Calculated properties

1. monoclinic DyNbO₄, (010) surface plane, 5.5 Å film: r2SCAN meta-GGA largest local magnetic moment (spin contribution) 4.870 Bohr magnetons
2. ThCr2Si2-type Co₂NdP₂, (101) surface plane, 3.5 Å film: GGA-PBEsol largest local magnetic moment (spin contribution) 3.169 Bohr magnetons
3. Pb4SeTe3 (Pmmm), neutral Pb vacancy (site 3 of 3), 32-atom cell: HSE06 hybrid DFT largest local magnetic moment (spin contribution) 0.209 Bohr magnetons
4. calcium ruthenium oxide (Ca₆RuO₈) (#139): DFT-LDA largest local magnetic moment (spin contribution) 1.382 Bohr magnetons